First-principles data

1. Al(C2H5)2Cp adsorbed on Al-terminated Al3Ti(110): rev-vdW-DF2 shortest bond from adsorbate Al to surface Al 2.91 Å, shortest bond from adsorbate Al to surface Ti 3.14 Å, shortest bond from adsorbate C to surface Al 2.49 Å, longest Al-C bond length within the adsorbate 2.23 Å, longest C-C bond length within the adsorbate 1.54 Å
2. AlH(CH3) on Al/Sc-terminated Al3Sc(111) at an initial Al adatom coverage of 16.4 × 10¹⁴ cm⁻², 1.16 nm² cell: rev-vdW-DF2 (remark: the surface itself rearranges; an adsorbed state may be short-lived) shortest bond from adsorbate Al to surface Al 2.54 Å, shortest bond from adsorbate H to surface Al 1.71 Å, Al-C bond length within the adsorbate 1.97 Å, C-H bond length within the adsorbate 1.10 Å, Al-H bond length within the adsorbate 1.81 Å
3. Al(CH3CH(CH2)CH3)F2 adsorbed at the (110) face of Al3Ta with Al termination: rev-vdW-DF2 shortest bond from adsorbate Al to surface Al 2.78 Å, shortest bond from adsorbate Al to surface Ta 2.83 Å, shortest bond from adsorbate F to surface Al 1.87 Å, Al-C bond length within the adsorbate 1.97 Å, C-C bond length within the adsorbate 1.53 Å, longest Al-F bond length within the adsorbate 1.87 Å
4. Al(dmap)Cl2 adsorbed on Al-terminated θ-CuAl2(001), dmap: 1-dimethylamino-2-propoxide: rev-vdW-DF2 shortest bond from adsorbate Al to surface Al 2.73 Å, shortest bond from adsorbate O to surface Al 1.89 Å, shortest bond from adsorbate Cl to surface Al 2.35 Å, longest C-C bond length within the adsorbate 1.53 Å, Al-O bond length within the adsorbate 1.91 Å, C-O bond length within the adsorbate 1.45 Å